Calculated properties

Crystal, Symmetry, Functional, Sr–neighbour distance averaged over the 6 closest atoms [Å], Pb–neighbour distance averaged over the 6 closest atoms [Å]
SrPbTa2O7, C2, DFT-HSE06, 2.498, 2.535